Calculated properties

Rb2(NO2)Br (Pbca); r²SCAN; optical dielectric constant calculated with r2SCAN 2.27
Rb2CuNbTe4 (#70); r²SCAN; optical dielectric constant calculated with r2SCAN 6.49
Cd3BeSe4 (P-43m); r²SCAN; optical dielectric constant calculated with r2SCAN 6.31
CuZn7Ge7TaO24 (#1); r²SCAN; optical dielectric constant calculated with r2SCAN 4.74
La2Sn2O7 (Fd-3m); r²SCAN; optical dielectric constant calculated with r2SCAN 4.19
NaLiSc2Te4 (#164); r²SCAN; optical dielectric constant calculated with r2SCAN 8.82
Tl2HgCdInTa3O14 (#2); r²SCAN; optical dielectric constant calculated with r2SCAN 5.88
Ag2BeO4 (#129); r²SCAN; optical dielectric constant calculated with r2SCAN 9.05
NaMgAuSnO4 (#14); r²SCAN; optical dielectric constant calculated with r2SCAN 4.71
RbKCuVTe4 (#13); r²SCAN; optical dielectric constant calculated with r2SCAN 8.04
Ca2PbZrO6 (#148); r²SCAN; optical dielectric constant calculated with r2SCAN 4.09
CsAgHfSe2S (#11); r²SCAN; optical dielectric constant calculated with r2SCAN 6.27